Within r2SCAN, monoclinic Li3PaSn2S6 [C2/m] is found to have a calculated lowest direct bandgap including spin-orbit interaction of 0.93 eV. monoclinic Ba2BiIr3O12 [C2/m] was studied in r2SCAN, where its D_calc equals 8.23 g/cc.